crystal; symmetry; case; functional; volume per atom [Å^3/atom]
orthorhombic HfWO5; Amm2; -; r²SCAN; 14
MgCdHgTe3; P3m1; -; revPBE; 37
TiWRu2; P4/mmm; -1.5% biaxial strain in the (001) plane; MACE-MPA-0 (machine-learned potential); 14
cubic Mo2Co; Fm-3m; at 3 GPa; DFT-LDA; 15